compound & space group & case & method & remark & result & lab value \\
\hline
Ge2O3H2 & R-3 & - & HSE06+D3 & - & strong-absorption edge at α = 10 × 10⁴ cm⁻¹ 6.931 eV; R(589 nm) 5.269 %; index of refraction at 589 nm 1.596; optical extinction coefficient at a wavelength of 589 nm 0.000; index of refraction at 193 nm 1.900; optical extinction coefficient at a wavelength of 193 nm 0.000 & - \\
orthorhombic TcLiO₄ & Cmcm & - & DFT-PBEsol & doubtful: two programs disagree under PBEsol & formation energy -1.8 eV atom⁻¹ & - \\
monoclinic RuGdGe₂ & P2₁/m & - & MACE-MPA-0 (machine-learned potential) & without LO-TO splitting & ω_max(Γ) 281 cm⁻¹ & - \\
tetragonal ZnSc₂GdN & P4/mmm & - & MACE-MPA-0 (machine-learned potential) & - & C44 53.52 GPa; Poisson's ratio (Hill) 0.257; vL (polycrystal) 5.444 km/s; transverse acoustic velocity vT in polycrystalline form 3.114 km/s; θD^el 388.2 K & - \\
rhombohedral In₄HgSb₄Se & R3m & +1.6% [112̄0] uniaxial strain & DFT-PBEsol & - & volume 34 Å³/atom & - \\
tetragonal Ag₂RhSrF₈ & I4̄m2 & 6 GPa & PET-OMat-S (machine-learned potential) & - & volume 13 Å³/atom & - \\
tetragonal ordered Sn₀.₅Ge₀.₅Se & P4/mmm & - & DFT (LDA) & - & formation energy -0.3 eV atom⁻¹ & - \\
orthorhombic In₂Al₂NPAs₂ & Amm2 & - & PET-OMAD-S (machine-learned potential) & - & formation energy -0.3 eV atom⁻¹ & - \\
tetragonal AlGaCo₂Ir₂Hf₂ & P4̄m2 & (001)-plane biaxial strain: -0.8% & DFT (r2SCAN) & doubtful & magnetic moment 0.2 μB per atom & - \\
CrRh2In & I4/mmm & - & PBEsol+DMFT & - & long-time d-shell moment in the paramagnet (maximum over sites) 3.214 μ_B; largest instantaneous d-shell magnetic moment 3.523 μ_B & - \\
tetragonal Ir₆PtNi & P4/nmm & - & DFT (r2SCAN) & - & density of states within about 0.4 eV of the Fermi energy 1.101 states/eV per atom; electron spin polarization in an energy window around EF -3.94 %; maximum local spin moment 0.874 μ_B & - \\
cubic Cu₃CeB & Pm3̄m & lattice parameters set to CeRh₃B values & DFT-PBEsol & - & average distance from each atom to its closest neighbor 2.262 Å; mean distance d_avg of the 2 nearest atoms from the Cu site 2.089 Å & - \\
tetragonal BiScCd & P4/nmm & - & vdW-DF2 & - & formation energy -0.3 eV atom⁻¹ & - \\
monoclinic Li₃Ag₂Au₄ & C2/m & lattice parameters set to Au₄Cu₂Li₃ values & hybrid DFT (HSE06) & - & calculated energy band gap 0.0 eV & - \\
hexagonal CuCNS & P6₃mc & - & DFT (r2SCAN) & - & unit-cell edge length a 3.785 Å; c-axis length 10.92 Å; crystal density 2.981 g/cm³; average distance from each atom to its closest neighbor 1.469 Å & a = 3.856, c = 10.97 Å (β, 2H, single crystal, X-ray diffraction); CuCNS (phase not stated): density 2.85 g/cm³ (288 to 298 K) \\
wurtz-stannite GaCd₂AgS₄ & - & (001)-plane biaxial strain: -1.5% & DFT-PBEsol & - & directional harmonic mean hole mass ⟨1/mh*⟩⁻¹ 0.371 m_0; E(ε) − E(0) 3.635 meV/atom; avg. in-plane stress (+ = tension) -1.561 GPa & - \\
tetragonal TaPbNO₂ & P4mm & - & SevenNet-l3i5 (machine-learned potential) & - & formation energy -1.6 eV atom⁻¹ & - \\
orthorhombic GeH₃Cl & Cmc2₁ & - & HSE06+D3 & - & electron effective mass m* 0.57 m_0 & - \\
hexagonal SrBa₂I₆ & P6̄2m & -1.6% [112̄0] uniaxial strain & AK13 & - & calculated Eg^dir 4.688 eV & - \\
orthorhombic Al₄GeO₄ & Cmc2₁ & - & hybrid DFT (HSE06) & - & volume 16 Å³/atom & - \\
tetragonal NiLaAs₂ & P4/nmm & (001)-plane biaxial strain: +2%, cell clamped out of plane & r²SCAN+SOC & - & density of states within about 0.2 eV of the Fermi energy 0.711 states/eV per atom & - \\
Ag7Cu & P4/mmm & +1% biaxial strain in the (110) plane & GFN1-xTB (tight binding) & - & E(ε) − E(0) 1.111 meV/atom; avg. in-plane stress (+ = tension) 0.787 GPa & - \\
rhombohedral LuScO₃ & R3̄c & - & DFT (r2SCAN) & - & electron effective mass m* 0.70 m_0 & - \\
YOBr & P4/nmm & - & r²SCAN+D3(BJ) & - & directional harmonic mean hole mass ⟨1/mh*⟩⁻¹ 0.971 m_0 & - \\
Sr2MgH6 & P-3m1 & +2% uniaxial strain along [11-20], other dimensions held & DD-PBE0 & - & calculated Eg^dir 4.427 eV & - \\
trigonal Ga₂AuPdZr₂ & P3m1 & P3m1-type order, 25% pairs of dissimilar atoms & DFT-PBEsol & - & volume 17 Å³/atom & - \\
cubic TaFeSr₂O₆ & Fm3̄m & - & DFT (r2SCAN) & - & C12 112.8 GPa; C44 99.48 GPa; maximum local spin moment 4.142 μ_B & - \\
monoclinic Al₂Ag₃Co₂ & C2/m & - & EAM (force field) & doubtful: it relaxed to a cell whose proportions differ from the given one's by over 8%; without LO-TO splitting & ω_max(Γ) 300 cm⁻¹ & - \\
monoclinic Al₃Ru₂La₃ & C2/m & - & DFT (r2SCAN) & - & crystal density 6.086 g/cm³; average distance from each atom to its closest neighbor 2.736 Å; unit-cell edge length a 16.11 Å; lattice constant b 4.690 Å; c-axis length 5.103 Å; interaxial angle β in the conventional cell 97.82 degrees & - \\
orthorhombic Ru₂VTi₃Si₄ & Amm2 & +1.5% [010] uniaxial strain & DFT (r2SCAN) & - & magnetic moment 0.1 μB per atom & - \\
monoclinic Pd₃Au₄Mn₂ & C2/m & lattice parameters set to Mn₂Au₄Cu₃ values & HISS & - & density of states within about 0.2 eV of the Fermi energy 0.252 states/eV per atom; electron spin polarization in an energy window around EF -8.99 %; maximum local spin moment 4.525 μ_B & - \\
LiBi2NbO6 & R3 & - & DFT (r2SCAN) & - & volume 13 Å³/atom & - \\